DFT results

With r2SCAN+rVV10, we obtain for an orthorhombic (Pca2_1) Hf0.5Zr0.5O2(001) ferroelectric capacitor with Au(111) electrodes at zero bias (8 cation planes thick, ordered alloy, fcc Au strained to fit the film, abrupt single-domain model, polarization counted from cubic fluorite, polarized from bottom to top, with one O moved from the film's outermost layer into the electrode at the bottom interface, one per 79 Å², neutral cell) (remark: not checked against measurements; an electrode reconstructed) a nearest Zr-to-vacancy distance (relaxed) of 1.98 angstrom, a nearest O-to-vacancy distance (relaxed) of 2.29 angstrom, a nearest Hf-to-vacancy distance (relaxed) of 2.93 angstrom, a nearest Au-to-vacancy distance (relaxed) of 1.81 angstrom and a relaxed d_min(O–Au) for the moved O of 1.98 angstrom.

With r2SCAN+rVV10, we obtain for a shorted capacitor of polar (Pca21) Hf0.5Zr0.5O2 (111) between Ru(0001) electrodes (6 cation planes thick, ordered alloy, hcp Ru strained to fit the film, abrupt single-domain model, polarization counted from cubic fluorite, polarized from bottom to top, with one O vacancy just under cation plane 6 from the bottom (by its place in the cubic fluorite), on a site that is fourfold in the bulk, one per 45 Å², neutral cell) (remark: not checked against measurements; the vacancy moved to another sort of site, and these values are for that one) a nearest Zr-to-vacancy distance (relaxed) of 2.33 angstrom, a nearest Ru-to-vacancy distance (relaxed) of 2.24 angstrom, a nearest O-to-vacancy distance (relaxed) of 2.19 angstrom and a nearest Hf-to-vacancy distance (relaxed) of 2.08 angstrom.

With r2SCAN+rVV10, we obtain for a shorted capacitor of polar (Pca21) Hf0.5Zr0.5O2 (001) between Nb(110) electrodes (8 cation planes thick, ordered alloy, bcc Nb strained to fit the film, abrupt single-domain model, polarization counted from cubic fluorite, polarized from bottom to top, with one O moved from the film's outermost layer into the electrode at the top interface, one per 79 Å², neutral cell) (remark: not checked against measurements) a nearest Zr-to-vacancy distance (relaxed) of 2.34 angstrom, a nearest O-to-vacancy distance (relaxed) of 2.53 angstrom, a nearest Nb-to-vacancy distance (relaxed) of 2.09 angstrom, a nearest Hf-to-vacancy distance (relaxed) of 2.17 angstrom and a relaxed d_min(O–Nb) for the moved O of 2.08 angstrom.